{"compound": "(010) Cd3O2S surface", "space_group": "Cc, #9", "system": "11.3 Å thick film", "method": "AM05", "ionization potential [eV]": 5.80}
{"compound": "CoCl3 (cobaltic chloride)", "space_group": "P-31m, #162", "system": "free-standing 2D crystal, 1-layer slab", "method": "HSE06 hybrid DFT", "ionization potential [eV]": 8.31}
{"compound": "TiSiO4 (titanium orthosilicate)", "system": "thin (010)-oriented layer, thickness: approx. 9 Å, indexing: ordered cell", "method": "HISS", "ionization potential [eV]": 9.70}
{"compound": "(11-20) YAgSe2 surface", "space_group": "P-3m1, #164", "system": "8.0 Å thick film", "method": "r2SCAN meta-GGA", "ionization potential [eV]": 5.51}
{"compound": "Lu2O3 (lutetium sesquioxide)", "space_group": "R-3c, #167", "system": "(0001) slab, 4.9 Å thick film", "method": "r2SCAN meta-GGA", "ionization potential [eV]": 3.48}
{"compound": "Mg2BN2Br", "system": "thin (010)-oriented layer, around 10 Å in thickness", "method": "vdW-DF3-opt2", "ionization potential [eV]": 5.44}
{"compound": "CsHO", "space_group": "Pnma", "system": "(100) surface, 11.0 Å film", "method": "r2SCAN meta-GGA", "ionization potential [eV]": 3.77}
{"compound": "(11-20) Ba2AuO2I surface", "space_group": "R-3m, #166", "system": "8.7 Å thick film", "method": "r2SCAN meta-GGA", "ionization potential [eV]": 3.82}